Calculated properties

[r2SCAN+rVV10] ferroelectric o-phase (Pca21) Hf0.5Zr0.5O2 (001) layer between two grounded N-terminated TiN (111) contacts, 6 cation planes thick, ordered alloy, rock-salt TiN strained to fit the film, abrupt single-domain model, polarization counted from cubic fluorite, at the interface that the polarization points away from (remark: not checked against measurements; an electrode reconstructed): interfacial separation (outermost film cations to first electrode plane) = 3.68 angstrom, electrode rumpling (first atomic layer) = 0.27 angstrom, Q_Bader/A of the electrode's nearer half = 2.81 e/nm², average Bader charge of the film's outermost O atoms = -1.28 e, maximum height of the film's O atoms above its outermost cation plane = 1.39 angstrom